DFT (PBE) gives rock-salt ScN in Fm-3m a D(E) averaged from about 0.2 eV below to about 0.2 eV above EF of 0.021 states/eV per atom, a shear modulus (VRH average) of 152.6 GPa, a VRH-averaged elastic modulus E of 363.1 GPa, an elastic stiffness constant C11 of 373.2 GPa, an elastic stiffness constant C12 of 105.8 GPa and an elastic stiffness constant C44 of 166.7 GPa.

DFT (PBEsol) gives MoNb₂N₃ in P6̄m2 a D(E) averaged from about 0.2 eV below to about 0.2 eV above EF of 0.375 states/eV per atom, a ħω_p (directional average) of 3.986 eV, an unscreened plasma energy in the basal plane of 4.337 eV, an unscreened plasma frequency along c of 3.168 eV, a mean ρ0 × λ over crystal directions of 12.43 10⁻¹⁶ Ω m² and a (ρλ)_ab of 11.05 10⁻¹⁶ Ω m².

DFT (PBEsol) gives NbCrB7C in Pm (on the lattice of VCrB7C) a D(E) averaged from about 0.2 eV below to about 0.2 eV above EF of 0.107 states/eV per atom.

WC gives an atomically thin sheet of CrTe₂ a D(E) averaged from about 0.2 eV below to about 0.2 eV above EF of 0.615 states/eV per atom, a DOS spin polarization near EF of 69.02 % and a largest local spin magnetic moment μ_spin of 2.608 μB.

DFT (r2SCAN) gives Zr2CSi in Pmc21 (on the lattice of Ti2CSi) a D(E) averaged from about 0.2 eV below to about 0.2 eV above EF of 0.135 states/eV per atom.

optB88-vdW predicts that TeSe in P6₃mc has a D(E) averaged from about 0.2 eV below to about 0.2 eV above EF of 0.382 states/eV per atom and a mean Fermi velocity ⟨vF⟩ of 3.238 10⁵ m/s.

PBE+D3(BJ) gives As in Cmce (+1.5% uniaxial strain along [001]) a D(E) averaged from about 0.2 eV below to about 0.2 eV above EF of 0.073 states/eV per atom, a strain energy per atom of 0.368 meV per atom and a uniaxial stress (tension positive) of 0.386 GPa.

DFT (PBEsol) predicts that hcp Cu in P6₃/mmc has a D(E) averaged from about 0.2 eV below to about 0.2 eV above EF of 0.322 states/eV per atom and a mean Fermi velocity ⟨vF⟩ of 10.02 10⁵ m/s.